Simulation summary

| compound | case | functional | remark | ΔBE(Hf 4f7/2) vs. the substrate peak [eV] |
|---|---|---|---|---|
| F/a-HfO2 at 6.7 F atoms nm⁻² | surface Hf atom (bonded to 5 O and F, and to O of the adsorbate; 3.3 Å below the adsorbate-free surface's top heavy atom) beside intact adsorbed hexafluoroacetylacetone (enol), surface coverage 0.84 nm⁻² | PBEsol ΔSCF on r2SCAN+rVV10 geometries | its lab check passed, but had no case like this; one small patch, and a learned potential made the glass; the surface is metastable, as it has a lower form; a bond of the surface opens; less sure for a transition metal in a compound | 0.49 |